Calculated properties

[DFT-HSE06] CuAu-ordered copper indium sulfide (P-4m2, No. 115), uniaxially strained by -1% along [110]: strong-absorption edge at α = 10 × 10⁴ cm⁻¹ = 2.904 eV, reflectance (589 nm) = 20.00 %, index of refraction at 589 nm = 2.606, extinction coefficient κ (λ = 589 nm) = 0.165, index of refraction at 193 nm = 2.427, extinction coefficient κ (λ = 193 nm) = 1.406; vs measured: unstrained CuInS2 (chalcopyrite, I-42d): refractive index 2.6
[DFT-PBEsol] GaAlSTeSe (P1), -1% biaxial strain in the (100) plane: strong-absorption edge at α = 10 × 10⁴ cm⁻¹ = 2.403 eV, reflectance (589 nm) = 30.86 %, index of refraction at 589 nm = 3.495, extinction coefficient κ (λ = 589 nm) = 0.125, index of refraction at 193 nm = 1.644, extinction coefficient κ (λ = 193 nm) = 2.339
[HSEsol] AlAgBaF6 (P312, No. 149), at 6 GPa: strong-absorption edge at α = 10 × 10⁴ cm⁻¹ = 8.416 eV, reflectance (589 nm) = 3.623 %, index of refraction at 589 nm = 1.470, extinction coefficient κ (λ = 589 nm) = 0.000, index of refraction at 193 nm = 1.578, extinction coefficient κ (λ = 193 nm) = 0.016
[DFT-HSE06] YLa7O12 (Pm, No. 6), at 6 GPa: strong-absorption edge at α = 10 × 10⁴ cm⁻¹ = 5.348 eV, reflectance (589 nm) = 13.16 %, index of refraction at 589 nm = 2.139, extinction coefficient κ (λ = 589 nm) = 0.000, index of refraction at 193 nm = 2.769, extinction coefficient κ (λ = 193 nm) = 0.493